HSE06 on r2SCAN geometries run on amorphous InGaZnO4, O atom (bonded to 1 In, 1 Ga and 2 Zn; 3.70 Å from the defect) at an O vacancy holding one H (charge -1; as H on metal; the missing O was bonded to 1 In, 1 Ga and 1 Zn; nearest metals Ga at 1.4 Å, In at 1.7 Å, Zn at 2.2 Å, Zn at 3.3 Å and In at 3.5 Å) (remark: such values missed their lab check; a learned potential made the glass; metals trap two of the electrons, and in HSE06 such forms are almost never as stable as charge +1) finished: ¹⁷O quadrupole coupling constant (C_Q) = -2.42 MHz